arsenopyrite-type rhodium diphosphide, (100) slab, 15.8 Å film by rSCAN (remark: doubtful: it includes the strain energy of another functional's geometry) -> E_surf 1.15 J/m²
FeAuSb4 in #14, (010) slab, 12.8 Å film by DFT-LDA -> DOS within ~0.2 eV of E_F 0.535 states/eV per atom, spin polarization near E_F 0.93 %, maximum local spin moment 0.500 μ_B
ScRuSi in #189, (10-10) slab, 17.8 Å film by GGA-PBEsol -> E_surf 2.40 J/m²
RuCu2Al6 in P-3m1, (11-20) surface, 8.1 Å film by r²SCAN -> DOS within ~0.2 eV of E_F 0.438 states/eV per atom
ScAuIn in P-62m, (10-10) surface, 4.4 Å film by HSE -> E_vac − E_F 3.95 eV
Ga2AlN2P in Imm2, (100) surface, 6.8 Å film by r2SCAN+SOC -> valence band maximum below the vacuum level 5.70 eV
BaSiF6 (barium fluosilicate) in #225, (110) slab, 6.0 Å film by r2SCAN-L -> valence band maximum below the vacuum level 7.78 eV
Y2HfN3 in P-3m1 by GGA-PBEsol -> calculated E_gap 0.00 eV
ζ-Cu10Sn3 in #176, germanium replacing tin, 1 in 6 by rev-vdW-DF2 -> DOS within ~0.4 eV of E_F 0.235 states/eV per atom
IrIn2 in I4/mcm, (101) surface, 8.5 Å film by GGA-PBEsol -> E_surf 1.04 J/m²
Hf2ZnIn in #123 by GGA-PBEsol -> C33 156.6 GPa, C44 76.83 GPa, VRH Poisson's ratio 0.308, aggregate compressional wave velocity V_P 3.938 km/s, isotropic aggregate V_S 2.074 km/s, θ_D^el 258.8 K
MgNb2S4 in Pnnm, (001) surface, 8.4 Å film by HSE -> calculated E_gap 0.56 eV
MnFe2Ga in #225, (110) slab, 7.9 Å film by DFT-LDA (remark: not the ground state; doubtful: it includes the strain energy of another functional's geometry) -> E_surf 3.05 J/m²
rhombohedral bismuth iron oxide in #161 by BEEF-vdW -> calculated width of the largest electronic gap close to E_F 1.031 eV, calculated energy separation between the highest filled and lowest empty states 1.031 eV
Ag2HgGeS3Te in #8, chlorine replacing tellurium, 1 in 4 by GGA-PBEsol (remark: doubtful: it includes the strain energy of another functional's geometry) -> substitutional energy -0.19 eV
In2Si2O7 (indium pyrosilicate) in #227, mercury replacing indium, 1 in 8 by r²SCAN -> substitutional energy 5.22 eV
Zr4NbAu3 in #123, indium replacing gold (8-fold site), 1 in 12 by r2SCAN+D3(BJ)+SOC (remark: doubtful: it includes the strain energy of another functional's geometry) -> substitutional energy 0.47 eV
Ti2Mn2Co2SnGe in #115 by MACE-MPA-0 (machine-learned potential) -> V/N 13.5 Å^3/atom
Co4Al in #12 by r²SCAN (remark: doubtful) -> V/N 11.5 Å^3/atom
YMnCrSi2 in I-4m2, La substituting for Y, 1 in 5 by v2-sregTM -> DOS within ~0.4 eV of E_F 0.671 states/eV per atom, spin polarization near E_F 10.18 %, total magnetic moment per cell 2.198 μ_B, maximum local spin moment 2.713 μ_B
zinc aluminate spinel in #227, rhodium replacing aluminum, 1 in 8 by GGA-PBEsol -> substitutional energy 5.91 eV
FeCo2PtNi4 in #47, manganese replacing iron, 1 in 4 by GGA-PBEsol -> substitutional energy 0.23 eV
TiCr3CuTe8 in #160 by HSE -> V/N 26.5 Å^3/atom
CaLaPd2As2 in #164, (11-20) slab, 8.6 Å film by GGA-PBEsol -> E_vac − E_F 4.16 eV